Calculated properties

[HSE06] O8P2SnSr (C2/m): lattice parameter a = 8.157 Å, unit-cell parameter b = 5.254 Å, lattice constant c = 7.564 Å
[r2SCAN] CdS4Zn3 (P-4m2), arsenic replacing sulfur (next to 2 Cd and 2 Zn), doped with 6.25% arsenic: lattice parameter a = 3.862 Å, lattice constant c = 11.29 Å, ⟨d⟩ from the doped site to its 4 NNs = 2.489 Å, ΔV/V (per-atom volumes) = 0.695 %
[HSE06] Al3CoNiRh (P3m1), indium replacing aluminum (next to 6 Al, 3 Co, 2 Ni and 3 Rh), doped with 16.7% indium: D(E) averaged from about 0.4 eV below to about 0.4 eV above EF = 0.208 states/eV per atom, spin polarization ratio near the Fermi energy = 22.00 %, largest local spin magnetic moment μ_spin = 1.701 μB
[mTASK] Pt3SeS5 (Cm), sheet, 1 layer (remark: doubtful): valence band maximum below the vacuum level = 6.20 eV